DFT results

Within PBE0, an As(Si)-P(Si) pair in low quartz (SiO2) (remark: the host may rearrange around As_Si–P_Si(0)) is found to have an E(2+/0) - E_VBM of 3.20 eV. Within hybrid DFT (HSE06), a F(S) center in ordered AgAlTe1.5S0.5 (#5) is found to have an E(+/-) - E_VBM of 1.26 eV and an E_CBM - E(+/-) of 0.90 eV. Within r2SCAN+rVV10 with HSE06 band edges, a V(Se) center in ordered CdSe0.25S0.75 (#31) (remark: further charges may be stable) is found to have an E(2+/0) - E_VBM of 1.10 eV and an E_CBM - E(2+/0) of 0.94 eV. A Si(V) center in scheelite-type YVO4 (#88) was studied in r2SCAN with HSE06 band edges (remark: further charges may be stable), where its acceptor ionization energy (0/-) equals 1.28 eV and its E_CBM - E(0/-) equals 3.12 eV. Within r2SCAN with HSE06 band edges, a H(i) center in Cu2ZnSiTe2S2 (#5) is found to have an E(+/-) - E_VBM of 0.63 eV and an E_CBM - E(+/-) of 1.15 eV. Within hybrid DFT (HSE06), Ge on Y's site in cubic Y2O3 (Ia-3) (site 8a at 0 0 0) is found to have an E(+/-) - E_VBM of 3.53 eV and an E_CBM - E(+/-) of 2.12 eV. Within r2SCAN with HSE06 band edges, a La(Bi) center in LaBiO4 (#15) is found to have an E(2+/+) - E_VBM of 1.05 eV and an E_CBM - E(2+/+) of 1.40 eV. Within r2SCAN with HSE06 band edges, a C(As) center in ZnGa4As4S (#160) (3a (0, 0, 0.75)) is found to have an acceptor ionization energy (0/-) of 0.04 eV and an E_CBM - E(0/-) of 1.39 eV. Within DD-RSH-CAM, a F(O) center in Sr2(NO3)(OH)3 (#189) is found to have an E(+/0) - E_VBM of 2.65 eV, a donor ionization energy (+/0) of 4.88 eV, an acceptor ionization energy (0/-) of 3.56 eV and an E_CBM - E(0/-) of 3.97 eV. Within hybrid DFT (HSE06), Gd on Sn's site in SnGe7Te8 (R3m) (remark: further charges may be stable; 4f levels left out) is found to have an E(+/0) - E_VBM of 0.56 eV and a donor ionization energy (+/0) of 0.00 eV. Within DD-RSH-CAM, a V(O) center in Ba4Nb2O9 (#176) (12i Wyckoff site with reduced coordinates (0.11, 0.36, 0.61)) is found to have an E(2+/+) - E_VBM of 4.51 eV, an E_CBM - E(2+/+) of 2.22 eV, an E(+/0) - E_VBM of 4.73 eV, a donor ionization energy (+/0) of 2.01 eV, an acceptor ionization energy (0/-) of 5.70 eV and an E_CBM - E(0/-) of 1.04 eV. Within r2SCAN with HSE06 band edges, a N(S) center in chalcopyrite CuGaS2 (remark: further charges may be stable) is found to have an acceptor ionization energy (0/-) of 0.50 eV and an E_CBM - E(0/-) of 1.65 eV. Zn on In's site in cubic ZnIn2S4 (Fd-3m) was studied in hybrid DFT (HSE06), where its E(3+/-) - E_VBM equals 0.77 eV and its E_CBM - E(3+/-) equals 1.59 eV. Within hybrid DFT (HSE06), interstitial Cu in MoO3 (P63/m) (remark: further charges may be stable) is found to have an E(2+/+) - E_VBM of 1.63 eV, an E_CBM - E(2+/+) of 2.69 eV, an E(+/0) - E_VBM of 3.69 eV and a donor ionization energy (+/0) of 0.63 eV. A N(Se) center in BiInSe3 (#160) (3a (0, 0, 0.39)) was studied in hybrid DFT (HSE06), where its acceptor ionization energy (0/-) equals 0.00 eV and its E_CBM - E(0/-) equals 1.22 eV. Within r2SCAN with HSE06 band edges, a H(i) center in TbBi2O4Br (#123) (remark: 4f levels left out) is found to have an E(+/0) - E_VBM of 2.27 eV and a donor ionization energy (+/0) of 0.01 eV. A Li(Zn) center in Ag2ZnSnTe4 (#82) was studied in r2SCAN+rVV10 with HSE06 band edges, where its acceptor ionization energy (0/-) equals 0.04 eV and its E_CBM - E(0/-) equals 0.84 eV. Within hybrid DFT (HSE06), a N(C) center in T2-MgAl2C2 (#164) is found to have an E(+/0) - E_VBM of 2.48 eV and a donor ionization energy (+/0) of 0.01 eV. A N(O) center in Sr2MgTeO6 (#12) (8j site at (0.02, 0.26, 0.28)) was studied in hybrid DFT (HSE06), where its E(+/0) - E_VBM equals 1.25 eV, its donor ionization energy (+/0) equals 3.33 eV, its acceptor ionization energy (0/-) equals 2.26 eV and its E_CBM - E(0/-) equals 2.32 eV. Within hybrid DFT (HSE06), a Sb(Te) center in B3 MgTe (remark: further charges may be stable) is found to have an E(3+/+) - E_VBM of 0.08 eV, an E_CBM - E(3+/+) of 3.26 eV, an E(+/0) - E_VBM of 0.73 eV, a donor ionization energy (+/0) of 2.60 eV, an acceptor ionization energy (0/-) of 1.21 eV and an E_CBM - E(0/-) of 2.12 eV. A V(S) center in Cd3SeS2 (#43) (8a (0, 0, 0.13)) was studied in r2SCAN+rVV10 with HSE06 band edges (remark: further charges may be stable), where its E(2+/0) - E_VBM equals 0.98 eV and its E_CBM - E(2+/0) equals 0.91 eV. An In(Ag) center in ordered AgIn0.5Al0.5Te2 (#82) (2a (0, 0, 0)) was studied in hybrid DFT (HSE06) (remark: further charges may be stable), where its E(2+/0) - E_VBM equals 0.95 eV and its E_CBM - E(2+/0) equals 0.57 eV. Within hybrid DFT (HSE06), an Y(Ba) center in Ba2Y(CO3)2F3 (#60) is found to have an E(+/-) - E_VBM of 5.54 eV, an E_CBM - E(+/-) of 1.82 eV, an E(-/3-) - E_VBM of 6.34 eV and an E_CBM - E(-/3-) of 1.02 eV. An As(Se) center in B1 PbSe was studied in hybrid DFT (HSE06), where its acceptor ionization energy (0/-) equals 0.00 eV and its E_CBM - E(0/-) equals 0.72 eV.